Simulation summary

Formula	System	Functional	Remark	Log10 of the rate constant of crossing the barrier in s⁻¹ (400 °C)	Log10 of the rate constant of crossing the barrier in s⁻¹ (600 °C)	Log10 of the rate constant of crossing the barrier in s⁻¹ (800 °C)	Log10 of the rate constant of crossing the barrier in s⁻¹ (1000 °C)
H-covered Si(001)-(2×1) with rebonded SB step edges, apart from the reacting sites	reaction AsH2* + H* → AsH* + H2(g) (elimination from an adsorbed fragment; the group's H leaves with the other site's H) at two neighbouring rebonded atoms at a step's foot (Si-AsH2 and Si-H), slab model with a 4.73 nm² lateral cell	transition-state theory on HSE06-D3(BJ)//r2SCAN+rVV10	not checked against measurements; a spin crossing wasn't calculated	-1.4	2.3	4.6	6.2